r2SCAN+rVV10 predicts that a substrate-free ultrathin film of anatase-type TiO2 (parent space group I41/amd, (101) orientation, 6 cation layers) (2×1 surface cell, unpassivated surfaces, 2 La_Ti and 1 V_O per 39 Å² supercell, dopants in the central layers of the slab) (remark: not checked against measurements) has a mean change on doping in the bond vectors of cation layer 1 (counted from the surface, mean of both faces) of 0.05 Å, a mean change on doping in the bond vectors of cation layer 2 (counted from the surface, mean of both faces) of 0.21 Å and a mean change on doping in the bond vectors of cation layer 3 (counted from the surface, mean of both faces) of 0.67 Å. r2SCAN+rVV10 predicts that a free-standing (0001) film of 6 cation layers cut from hexagonal (P-3m1) La2O3 (indexed on a 3.9 × 3.9 × 6.1 Å cell, 2×2 cell, bare, doped with 1 Al for La per 53 Å² cell, dopants in the second cation layer) (remark: not checked against measurements) has a mean change on doping in the bond vectors of cation layer 1 (counted from the face near the dopants) of 0.27 Å, a mean change on doping in the bond vectors of cation layer 2 (counted from the face near the dopants) of 0.49 Å, a mean change on doping in the bond vectors of cation layer 3 (counted from the face near the dopants) of 0.13 Å, a mean change on doping in the bond vectors of cation layer 4 (counted from the face near the dopants) of 0.03 Å, a mean change on doping in the bond vectors of cation layer 5 (counted from the face near the dopants) of 0.02 Å and a mean change on doping in the bond vectors of cation layer 6 (counted from the face near the dopants) of 0.03 Å. r2SCAN+rVV10 gives a free-standing (001) film of 6 cation layers cut from polar orthorhombic (Pca21) ZrO2 (polar axis c, 1×2 cell, with 2 × (OH⁻ added on the positive face and H⁺ added on the negative face), doped with 1 Sn for Zr per 53 Å² cell, dopants in the middle layers) (remark: not checked against measurements) a mean change on doping in the bond vectors of cation layer 1 (counted from the polarization's positive face) of 0.02 Å, a mean change on doping in the bond vectors of cation layer 2 (counted from the polarization's positive face) of 0.04 Å, a mean change on doping in the bond vectors of cation layer 3 (counted from the polarization's positive face) of 0.08 Å, a mean change on doping in the bond vectors of cation layer 4 (counted from the polarization's positive face) of 0.03 Å, a mean change on doping in the bond vectors of cation layer 5 (counted from the polarization's positive face) of 0.02 Å and a mean change on doping in the bond vectors of cation layer 6 (counted from the polarization's positive face) of 0.01 Å. r2SCAN+rVV10 predicts that a freestanding Hf0.5Zr0.5O2 membrane with (101) faces and 6 cation layers, derived from the tetragonal P42/nmc polymorph (indexed on a 3.6 × 3.6 × 5.2 Å cell, Hf and Zr in alternate planes, with 2 H2O taken up on each face, doped with 2 Gd for Hf and 1 O vacancy per 45 Å² cell, dopants in the second cation layer at the face with the higher vacuum level before doping) (remark: not checked against measurements; includes a lasting rearrangement of the host; includes a move of the O vacancy to the surface; sensitive to the arrangement of H) has a mean change on doping in the bond vectors of cation layer 1 (counted from the face with the higher vacuum level before doping) of 0.70 Å, a mean change on doping in the bond vectors of cation layer 2 (counted from the face with the higher vacuum level before doping) of 0.35 Å, a mean change on doping in the bond vectors of cation layer 3 (counted from the face with the higher vacuum level before doping) of 0.13 Å, a mean change on doping in the bond vectors of cation layer 4 (counted from the face with the higher vacuum level before doping) of 0.04 Å, a mean change on doping in the bond vectors of cation layer 5 (counted from the face with the higher vacuum level before doping) of 0.02 Å and a mean change on doping in the bond vectors of cation layer 6 (counted from the face with the higher vacuum level before doping) of 0.03 Å.